Simulation summary

compound  symmetry  system  functional  remark  result
(010)-oriented orthorhombic Ca6AgGa5 surface  Cmmm  t_film = 15.3 Å  DFT (PBEsol)  doubtful: the cells may differ in a second way, such as a distortion that only some of them made, so their differences needn't come from the stated change  density of states within about 0.2 eV of the Fermi level 0.502 states/eV per atom
tetragonal Ti3Mn2  P4/mmm  rhenium substitutional on manganese (ReMn) (site 1 of 2), substitution level 1/16  DFT (PBEsol)  -  lattice constant a 2.967 Å; lattice constant c 15.44 Å; mean distance from the doped site to its 8 nearest neighbours 2.599 Å; change in volume per atom 0.591 %
PtNi6AgAl8  Cmmm  neutral Ni vacancy (site 2 of 3), 32-atom cell, from the pure elements  AM05  doubtful: it includes the strain energy of another functional's geometry  defect formation energy 1.31 eV
Ca2Au9Sn  C2/m  Cd substituting for Au (6-fold site), 1 in 27  optB88-vdW  doubtful: it includes the strain energy of another functional's geometry  substitution energy 0.35 eV
rhombohedral Sr3YRhO6  R-3c  -  hybrid DFT (HSE06)  -  calculated widest gap near the Fermi level 4.122 eV; calculated gap between filled and empty levels 4.122 eV
tetragonal Zr6In4AlGa  I4/mmm  -  PET-OMAD-S (machine-learned potential)  -  shear modulus (Hill average) 49.93 GPa; Young's modulus (Hill average) 128.8 GPa; highest zone-centre vibration of the computed cell 319.8 cm⁻¹; energy of mixing from Zr3In2Al and Zr3In2Ga in the P4/mmm structure 2.871 meV/atom; Poisson's ratio (Hill average) 0.289; longitudinal speed of sound in a polycrystal 4.728 km/s
trigonal Ag3In4Sn  P3m1  -  rev-vdW-DF2  doubtful  density of states within about 0.4 eV of the Fermi level 0.376 states/eV per atom
tetragonal YScRhPt  P4mm  neutral vacancy on the platinum sublattice (VPt), cell size N_atoms = 32  r²SCAN+SOC  -  density of states within about 0.4 eV of the Fermi level 0.499 states/eV per atom